Computed values

Compound & Symmetry & Case & Functional & Remark & Result \\
\hline
CaMoO3(010) surface & No. 14 & 2 O termination above O & r2SCAN+U & - & perpendicular relaxation of the outermost oxygen atoms away from the slab's central plane -0.20 Å \\
alpha-quartz SiO2 & No. 154 & Vac_{O}–S_{O} pair & HSE06 & S_O–v_O(+2) has rearranged away from the named sites; S_O–v_O(+2) may not be converged & total magnetization for charge state q = +2 0 Bohr magnetons \\
α-SrSiO3 & - & neutral Vac_{Sr}, Wyckoff position 4c at (0.25, 0.25, 0), Sr-rich limit & r2SCAN & - & E_form 11.62 eV \\
InAlN2 & No. 33 & N_{In} & r2SCAN with HSE06 band edges & - & unpaired electron count at charge +2 0.00; unpaired electron count at charge 0 0.00; unpaired electron count at charge -1 1 \\